Computed values

[PET-OMat-S (machine-learned potential)] orthorhombic Tl2Ga2SeTe3 in Fmm2, biaxially strained by +2% in the (100) plane, cell otherwise fixed: energy relative to the unstrained structure = 3.392 meV per atom, avg. in-plane stress (+ = tension) = 0.808 GPa
[GFN1-xTB (tight binding)] trigonal In6N5P in P3m1, biaxially strained by +1.6% in the (0001) plane, cell otherwise fixed: energy relative to the unstrained structure = 4.504 meV per atom, avg. in-plane stress (+ = tension) = 2.325 GPa
[DFT-PBEsol] tetragonal SrPbZrTiO6 in P4mm, +3% strain applied along the [001] axis: energy relative to the unstrained structure = 2.783 meV per atom, uniaxial stress (tension positive) = 2.151 GPa
[DFT (LDA)] monoclinic Zr2CN in C2/m, uniaxial [010] strain of -2.4%, laterally clamped (remark: doubtful): energy relative to the unstrained structure = 10.99 meV per atom
[PET-OMat-S (machine-learned potential)] rhombohedral Zn3InAlO6 in R3m, -1.2% strain applied along the [1-100] axis: energy relative to the unstrained structure = 0.779 meV per atom, uniaxial stress (tension positive) = -1.736 GPa
[PET-OMat-S (machine-learned potential)] orthorhombic Ti3VSi4 in Pmmm, +1.2% strain applied along the [100] axis: energy relative to the unstrained structure = 1.009 meV per atom, uniaxial stress (tension positive) = 1.776 GPa
[DFT-PBEsol] rhombohedral SnSi6C7 in R3m, -1.5% strain applied along the [1-100] axis: energy relative to the unstrained structure = 3.259 meV per atom, uniaxial stress (tension positive) = -6.212 GPa
[PET-MAD-S 1.6 (machine-learned potential)] WVSe2Te2, sheet, +6% uniaxial strain along a shortest lattice vector, other dimensions held: energy relative to the unstrained structure = 24.62 meV per atom, uniaxial stress as force per unit width (positive for tension) = 3.628 N/m
[EAM (force field)] orthorhombic WMo4 in Fmmm, [001]–[010] shear strain: +1.8%: energy relative to the unstrained structure = 2.333 meV per atom, shear stress τ = 2.637 GPa
[PET-OMat-S (machine-learned potential)] cubic TiAs (titanium arsenide) in Fm-3m, biaxially strained by -4.5% in the (001) plane, cell otherwise fixed: energy relative to the unstrained structure = 78.55 meV per atom, avg. in-plane stress (+ = tension) = -18.07 GPa
[PET-OMat-S (machine-learned potential)] rhombohedral Ta3WMo3 in R3m, (0001) biaxial strain, ε = -0.75%: energy relative to the unstrained structure = 1.823 meV per atom, avg. in-plane stress (+ = tension) = -2.331 GPa
[DFT-PBEsol] SnSi5Ge6 in C2, +2% biaxial strain in the (010) plane, other dimensions held: energy relative to the unstrained structure = 9.303 meV per atom, avg. in-plane stress (+ = tension) = 3.197 GPa
[DFT-PBEsol] cubic ScAl3N4 in Pm-3m, +1% strain applied along the [110] axis: energy relative to the unstrained structure = 1.296 meV per atom, uniaxial stress (tension positive) = 4.637 GPa
[rigid-ion Morse (force field)] LiAlO2 in P41212, +1.6% biaxial strain in the (001) plane: energy relative to the unstrained structure = 1.777 meV per atom, avg. in-plane stress (+ = tension) = 1.830 GPa
[DFT-PBEsol] rhombohedral Au4InBi in R3, biaxially strained by -4.5% in the (0001) plane, cell otherwise fixed (remark: doubtful): energy relative to the unstrained structure = 75.22 meV per atom
[PET-OMAD-S+D3(BJ) (machine-learned potential)] rhombohedral Bi2Te2S in R-3m, (0001) biaxial strain, ε = +1.2%: energy relative to the unstrained structure = 1.657 meV per atom, avg. in-plane stress (+ = tension) = 0.737 GPa